{"formula": "vitreous Ta₃N₅", "case": "one Ar atom, at one cell's bottleneck, in a ring of 5 Ta and 5 N atoms, centred 1.78 Å from the nearest atom of the undisturbed glass, closest contact Ar to N 2.44 Å", "xc": "r²SCAN on r²SCAN+rVV10 geometries", "remark": "not checked against measurements; a learned potential made the glass; bonds of the glass change; a lower path may be missing; counted from a lower form of the glass", "bottleneck energy of the easiest diffusion path through the glass, relative to the most stable site [eV]": 4.17}
{"formula": "vitreous TiSi₂O₆", "case": "one He atom, at one cell's bottleneck, in a ring of 3 Ti, 3 Si and 6 O atoms, centred 2.26 Å from the nearest atom of the undisturbed glass, closest contact He to O 2.40 Å", "xc": "PBE0-D3(BJ) on r²SCAN+rVV10 geometries", "remark": "not checked against measurements; a learned potential made the glass; counted from a lower form of the glass", "bottleneck energy of the easiest diffusion path through the glass, relative to the most stable site [eV]": 0.30}
{"formula": "amorphous HfAl2O5", "case": "one N2 molecule", "xc": "PBE0-D3(BJ) on r²SCAN+rVV10 geometries", "remark": "not checked against measurements; a learned potential made the glass; for the intact gas, which may also react with the glass; in some cells counted from a lower form of the glass, or the gas is partly an ion, which semilocal DFT favours, or one of the path's saddles is unconfirmed, so the barrier may be too low, or a lower path may be missing, or the gas reacts beyond the saddle", "energy barrier for diffusion along the easiest path through the glass (highest point minus lowest-energy site, median of 5 supercells) [eV]": 3.75}
{"formula": "vitreous Y₂O₃", "case": "one N2 molecule", "xc": "rev-vdW-DF2 on r²SCAN+rVV10 geometries", "remark": "not checked against measurements; a learned potential made the glass; in some cells the gas is partly an ion, which semilocal DFT favours, or a lower path may be missing, or counted from a lower form of the glass, or one of the path's saddles is unconfirmed, so the barrier may be too low", "energy barrier for diffusion along the easiest path through the glass (highest point minus lowest-energy site, median of 5 supercells) [eV]": 2.37}
{"formula": "vitreous LaAlO₃", "case": "one H2 molecule", "xc": "PBE0-D3(BJ) on r²SCAN+rVV10 geometries", "remark": "not checked against measurements; a learned potential made the glass; for the intact gas, which may also react with the glass; in some cells the gas reacts beyond the saddle, or a lower site may be missing, or a lower path may be missing, or a structure isn't fully relaxed", "energy barrier for diffusion along the easiest path through the glass (highest point minus lowest-energy site, median of 5 supercells) [eV]": 1.23}
{"formula": "SiOₓ (amorphous, x = 1.75, cell formula Si₄₀O₇₀)", "case": "one He atom, at one cell's bottleneck, in a ring of 7 Si and 7 O atoms, centred 2.07 Å from the nearest atom of the undisturbed glass, closest contact He to O 2.28 Å", "xc": "PBE0-D3(BJ) on r²SCAN+rVV10 geometries", "remark": "not checked against measurements; the glass is a bond-switching model; a structure isn't fully relaxed", "bottleneck energy of the easiest diffusion path through the glass, relative to the most stable site [eV]": 0.43}
{"formula": "amorphous La2Si2O7", "case": "one H2O molecule, at one cell's bottleneck, in a ring of 3 La, 1 Si and 4 O atoms, centred 1.66 Å from the nearest atom of the undisturbed glass, closest contact H to O 1.40 Å", "xc": "rev-vdW-DF2 on r²SCAN+rVV10 geometries", "remark": "not checked against measurements; a learned potential made the glass; bonds of the glass change; for the intact gas, which may also react with the glass; a lower site may be missing", "bottleneck energy of the easiest diffusion path through the glass, relative to the most stable site [eV]": 1.66}
{"formula": "vitreous WO₃", "case": "one Ar atom", "xc": "PBE0-D3(BJ) on r²SCAN+rVV10 geometries", "remark": "not checked against measurements; a learned potential made the glass; its cells are open ones, with large voids; in some cells one of the path's saddles is unconfirmed, so the barrier may be too low, or counted from a lower form of the glass, or a lower path may be missing, or the top is approximate, as no saddle converged", "energy barrier for diffusion along the easiest path through the glass (highest point minus lowest-energy site, median of 3 supercells) [eV]": 0.17}